Calculated properties

silicon-doped c-BN (F-43m) (Si on 1.56% of N sites, 1.3×10²¹ Si atoms per cm³) (regular array of uncharged dopant atoms, r2SCAN-optimized cell of the undoped host, site point group 3m, spin-orbit effects omitted) was studied in r²SCAN (remark: not checked against measurements; another form is close in energy, and other methods may prefer it), where its calculated band-centre energy of the second-lowest majority-spin gap-state band, referenced to the VBM equals 1.59 eV, its calculated second-lowest majority-spin in-gap impurity band bottom above the VBM equals 1.45 eV, its calculated upper edge of the second-lowest majority-channel impurity band within the gap, above the valence-band edge equals 1.78 eV, its filling of the second-lowest spin-majority impurity band within the gap equals 100 %, its Si projection of the second majority-spin impurity band up from the bottom of the gap equals 26 % and its projected weight on the silicon dopant's neighbours of the second-lowest majority-spin impurity band in the band gap equals 31 %.
Within HSE06 on r2SCAN geometries, an O atom (bonded to 1 In and 3 Zn; 3.22 Å from the defect) at an O vacancy holding one H (charge -1; as H on metal; the missing O was bonded to 1 In and 3 Zn; nearest metals In at 1.7 Å, Zn at 1.9 Å, Zn at 2.0 Å, Zn at 2.2 Å and Zn at 3.1 Å) in amorphous oxide of In and Zn in the atomic ratio 1:3 (remark: such values missed their lab check; a learned potential made the glass; it may ionize in a larger cell; metals trap two of the electrons, and in HSE06 such forms are almost never as stable as charge +1) is found to have a ¹⁷O QCC (C_Q) of 3.17 MHz.
Within r2SCAN+rVV10, the etch step COF2(g) → COF (on 1 P) + F (on 1 In) (COF2 breaking its C-F bond) on bare InP(110) (1.47 nm² cell) (remark: the saddle covers only a later part of the step) is found to have an atomic charge of the reacting In atom at the transition state from Bader analysis of 1.04 e, an atomic charge of the reacting P atom at the transition state from Bader analysis of -0.37 e, an atomic charge of the reacting C atom at the transition state from Bader analysis of 1.58 e and an atomic charge of the reacting F atom at the transition state from Bader analysis of -0.66 e.
the surface reaction CH₃OH(a) → CH₃O(a) + H(a) on the Si termination of HfSi(210) (unit cell axes b < c < a) was studied in harmonic transition-state theory on RPBE//rev-vdW-DF2, where its log10 of the forward rate constant in s⁻¹ at 200 °C equals 8.5, its log10 of the forward rate constant in s⁻¹ at 300 °C equals 9.3, its log10 of the forward rate constant in s⁻¹ at 400 °C equals 9.8, its log10(k_rev/s⁻¹) at 300 °C, per site at unit coverages equals 2.6 and its log10 of the reactive sticking probability at 300 °C equals -2.0.
a freestanding (111)-oriented nonpolar Pbcn Hf₀.₅Zr₀.₅O₂ thin film with a thickness of 5 cation layers (indexed with a = 4.9 Å, b = 5.7 Å, c = 5.2 Å, Hf and Zr on alternating planes, each surface with 2 NH in place of O per 48 Å²) was studied in PBEsol on r2SCAN+rVV10 geometries (remark: not checked against measurements; the bare film is only metastable; it may have no barrier to the lower form; only metastable), where its E(products) − E(reactants) per O replaced by NH when the bare slab reacts with NH₃ and liberates H₂O equals 1.126 eV.
the Si_2Ge≡Ge• dangling bond with added F, near the SiO₂/relaxed Si₀.₅Ge₀.₅(001) interface (at a depth of 0.5 Å in the Si₀.₅Ge₀.₅ from interface 2) was studied in HSE (remark: one site in one model), where its net spin magnetic moment in charge state 0 equals 0.00 μB, its nearest-neighbor distance of the F atom, to Ge, charge state 0 equals 1.759 angstrom and its IAO partial charge on F (charge state 0) equals -0.54 e.
Within r²SCAN, silicon replacing zirconium adjacent to a fluorine interstitial in m-zirconium(IV) oxide (charge -1, C1 symmetry, local vibrational mode: the 2nd highest of 4, mainly a stretch of O-Si) (remark: its lab check passed, but had no case like this) is found to have a harmonic frequency of 1036 cm^-1, a harmonic frequency with the defect's ²⁸Si replaced by ³⁰Si of 1023 cm^-1 and a ¹⁸O-labelled mode wavenumber in the harmonic approximation (label replacing one ¹⁶O at 1.59 Å from the Si of the defect) of 1013 cm^-1.
Tin replacing gallium adjacent to zinc on the gallium site in indium gallium zinc oxide [P2/m] (cation-ordered structure, total magnetic moment 1 μB for q = +1 and 0 μB for q = 0) was studied in HSE, where its (+1/0) thermodynamic transition level above the valence band edge equals 0.20 eV and its (+1/0) thermodynamic transition level below the conduction band edge equals 2.82 eV.
An O atom (bonded to 2 In and 1 Zn; 2.90 Å from the defect) at interstitial H (charge -1; as H on metal; nearest metals In at 1.7 Å, Zn at 1.8 Å, In at 2.1 Å, In at 3.3 Å and In at 3.4 Å) in amorphous oxide of In and Zn in the atomic ratio 2:1 was studied in HSE06 on r2SCAN geometries (remark: such values missed their lab check; a learned potential made the glass; usually not the lowest form at this charge), where its ¹⁷O QCC (C_Q) equals 5.12 MHz.
Within r2SCAN molecular dynamics, one impact of a neutral 25 eV Ne atom on reconstructed, unterminated β-Si₃N₄(0001) slab (normal incidence, impact line 1.78 Å from a N atom 0.8 Å below the top and 0.46 Å from a Si atom 1.9 Å below the top, slab at 0 K) (remark: not checked against measurements; one trajectory, not a mean) is found to have a number of substrate bonds left broken of 0.00.
Cu migration by the vacancy mechanism in RuSi [Pm-3m] (on Ru's site, paired with a vacancy of Ru) was studied in PBEsol on r2SCAN geometries (remark: the same calculation in r2SCAN missed its lab check; an upper bound), where its activation energy of diffusion at a fixed vacancy concentration equals 3.50 eV.
Within DD-RSH-CAM, selenium replacing oxygen in hafnium(IV) oxide [P4₂/nmc] (remark: this charge state isn't settled) is found to have a r_min(Se–O), charge state q = +6 of 1.70 angstrom, a Se displacement from the ideal lattice site, charge state +6 of 1.60 angstrom, a r_min(Se–O), charge state q = +2 of 1.82 angstrom, a Se displacement from the ideal lattice site, charge state +2 of 0.44 angstrom, a r_min(Se–Hf), charge state q = 0 of 2.48 angstrom and a Se displacement from the ideal lattice site, charge state 0 of 0.38 angstrom.